Computed values

compound  system  theory  remark  result
bare Cu(111)  reaction Ru(tmm)(CO)3 → Ru(tmm)(CO)2* + CO* (Ru(tmm)(CO)3 = tricarbonyl(trimethylenemethane)ruthenium) at a full inhibitor layer of butyltrihydroxysilane (bound by Si(nBu)(OH)3 → SiC4H11O3* + ½ H2; 5.4 per nm²), less one molecule per cell,, 1.48 nm² cell, gas at 10 Pa  transition-state theory on rev-vdW-DF2//r²SCAN+rVV10  not checked against measurements; a lower path may exist; a surface atom is drawn up, over an unknown barrier; from a constrained structure, not a true saddle; the inhibitors move aside, over an unknown barrier; the reference layer relaxed to a lower form; with estimated vibrations  base-10 logarithm of the unimolecular rate constant from the adsorbed state in s⁻¹ at 250 °C -27.8
W(110) (clean surface)  reaction HfCp(NMe2)3 → C11H22HfN3* + H* (by C-H scission; HfCp(NMe2)3 = (cyclopentadienyl)tris(dimethylamido)hafnium) at a full inhibitor layer of octylphosphonic acid (bound by OctPO3H2 → PC8H18O3* + ½ H2; 5.4 per nm²), A = 1.48 nm², P = 10 Pa  transition-state theory on rev-vdW-DF2//r²SCAN+rVV10  not checked against measurements; a surface atom is drawn up, over an unknown barrier; from a constrained structure, not a true saddle; with estimated vibrations  base-10 logarithm of the unimolecular rate constant from the adsorbed state in s⁻¹ at 250 °C -101.3
amorphous HfO2 film surface with an areal OH density of 6.7/nm²  reaction O-[C4H12NSi]* + MoO2Cl2 → O-MoOCl2(O[C4H12NSi])* at a full inhibitor layer of bis(dimethylamino)dimethylsilane (bound by SiMe2(NMe2)2 + H* → SiC4H12N* + C2H7N; 1.7 per nm²), A = 1.19 nm², P = 10 Pa  transition-state theory on rev-vdW-DF2//r²SCAN+rVV10  not checked against measurements; an unconfirmed saddle; one patch of a glass that a learned potential made; with estimated vibrations  base-10 logarithm of the unimolecular rate constant from the adsorbed state in s⁻¹ at 400 °C -4.3
amorphous Al2O3 with 7.2 OH per nm²  reaction WOCl4 → WOCl3* + Cl* at a full inhibitor layer of aniline (bound by aniline + OH* → C6H6N* + H2O; 4.5 per nm²), less one molecule per cell,, 1.11 nm² cell, gas at 10 Pa  transition-state theory on optB88-vdW//r²SCAN+rVV10  not checked against measurements; from a constrained structure, not a true saddle; one patch of a glass that a learned potential made; the slab has a lower form; with estimated vibrations  base-10 logarithm of the unimolecular rate constant from the adsorbed state in s⁻¹ at 400 °C -4.6
amorphous Si3N4 with 4.3 NH2 and 4.3 NH per 100 Å² of surface  reaction N-H* + Ru(EtCp)2 → N-Ru(EtCp)* + EtCpH (Ru(EtCp)2 = bis(ethylcyclopentadienyl)ruthenium) at a full inhibitor layer of octylphosphonic acid (bound by OctPO3H2 + NH2* → PC8H18O3* + NH3; 4.3 per nm²), A = 1.16 nm², P = 10 Pa  transition-state theory on HSE06-D3(BJ)//r²SCAN+rVV10  not checked against measurements; from a constrained structure, not a true saddle; its edge-sharing tetrahedra may be unusually reactive; one patch of a glass that a learned potential made; other bonds change too; the slab has a lower form; with estimated vibrations  base-10 logarithm of the unimolecular rate constant from the adsorbed state in s⁻¹ at 250 °C -68.8
bare Ru(0001)  reaction SiH2(NEt2)2 → C8H21N2Si* + H* (by C-H scission; SiH2(NEt2)2 = bis(diethylamino)silane) at a full inhibitor layer of butanethiol (bound by BuSH → C4H9S* + ½ H2; 5.7 per nm²), less one molecule per cell,, 1.57 nm² cell, gas at 10 Pa  transition-state theory on rev-vdW-DF2//r²SCAN+rVV10  not checked against measurements; an unconfirmed saddle; with estimated vibrations  base-10 logarithm of the unimolecular rate constant from the adsorbed state in s⁻¹ at 250 °C -0.6
Mo native oxide, modeled as a-MoO3 with 4.1 OH/nm²  reaction [C4H12NSi]* + Ru(tmm)(CO)3 → [C4H12NSi]Ru(tmm)(CO)2* + CO (Ru(tmm)(CO)3 = tricarbonyl(trimethylenemethane)ruthenium) at a full inhibitor layer of bis(dimethylamino)dimethylsilane (bound by SiMe2(NMe2)2 + H* → SiC4H12N* + C2H7N; 2.0 per nm²), less one molecule per cell,, A = 1.46 nm², P = 10 Pa  transition-state theory on optB88-vdW//r²SCAN+rVV10  not checked against measurements; from a constrained structure, not a true saddle; its electronic state is in doubt; one patch of a glass that a learned potential made; with estimated vibrations  base-10 logarithm of the unimolecular rate constant from the adsorbed state in s⁻¹ at 250 °C -5.0
Si0.5Ge0.5(100), with OH on each dimer's Si and H on its Ge, on alternate sides of the row  reaction O-[C3H9Si]* + MoO2Cl2 → O-MoOCl2(O[C3H9Si])* at a full inhibitor layer of (dimethylamino)trimethylsilane (bound by SiMe3(NMe2) + H* → SiC3H9* + C2H7N; 3.3 per nm²), less one molecule per cell,, 1.22 nm² cell, gas at 10 Pa  transition-state theory on optB88-vdW//r²SCAN+rVV10  not checked against measurements; one random arrangement of the alloy; with estimated vibrations  base-10 logarithm of the unimolecular rate constant from the adsorbed state in s⁻¹ at 400 °C 0.2
bare TiN(100)  reaction [C5H7O2]* + RuO4 → [C5H7O2]O2RuO2* at a full inhibitor layer of acetylacetone (enol) (bound by Hacac → C5H7O2* + ½ H2; 3.4 per nm²), 1.78 nm² cell, gas at 10 Pa  transition-state theory on optB88-vdW//r²SCAN+rVV10  not checked against measurements; each molecule is taken to wait as the bound ion; its electronic state is in doubt; the adsorbed precursor is ionized, so this holds only at about one per cell; with estimated vibrations  base-10 logarithm of the unimolecular rate constant from the adsorbed state in s⁻¹ at 250 °C -0.7
bare Mo(110)  reaction Si(OH)(OtBu)3 → Si(OH)(OtBu)2* + OtBu* (Si(OH)(OtBu)3 = tris(tert-butoxy)(hydroxy)silane) at a full inhibitor layer of (dimethylamino)trimethylsilane (bound by SiMe3(NMe2) → SiC5H14N* + ½ H2; 2.0 per nm²), 1.54 nm² cell, gas at 10 Pa  transition-state theory on optB88-vdW//r²SCAN+rVV10  not checked against measurements; a higher saddle may lie on the way; from a constrained structure, not a true saddle; the inhibitors move aside, over an unknown barrier; with estimated vibrations  base-10 logarithm of the unimolecular rate constant from the adsorbed state in s⁻¹ at 250 °C -21.9
Co native oxide surface model: wurtzite CoO(0001), 5.7 OH/nm², all bridging  reaction O-H* + Mo(PhEt)2 → O-Mo(PhEt)(PhEt·H)* (Mo(PhEt)2 = bis(ethylbenzene)molybdenum), A = 1.40 nm², P = 10 Pa  transition-state theory on HSE06-D3(BJ)//r²SCAN+rVV10  r2SCAN+rVV10 missed its lab check on sticking probabilities; a lower path may exist; with estimated vibrations  base-10 logarithm of the unimolecular rate constant from the adsorbed state in s⁻¹ at 250 °C -4.4
amorphous SiO2 with 4.1 OH per nm²  reaction O-H* + SiH2I2 → O-SiHI2* + H2 at a full inhibitor layer of (dimethylamino)trimethylsilane (bound by SiMe3(NMe2) + H* → SiC3H9* + C2H7N; 2.8 per nm²), 1.45 nm² cell, gas at 10 Pa  transition-state theory on optB88-vdW//r²SCAN+rVV10  not checked against measurements; one patch of a glass that a learned potential made; the slab has a lower form; with estimated vibrations  base-10 logarithm of the unimolecular rate constant from the adsorbed state in s⁻¹ at 400 °C -4.7
Si(110):H with one Si–H bond per top-layer atom  reaction Si-H* + Si3H8 → Si-SiH2(SiH3)* + SiH4, A = 1.25 nm², P = 10 Pa  transition-state theory on rev-vdW-DF2//r²SCAN+rVV10  this method missed its lab check on sticking probabilities; with estimated vibrations  base-10 logarithm of the unimolecular rate constant from the adsorbed state in s⁻¹ at 250 °C -10.7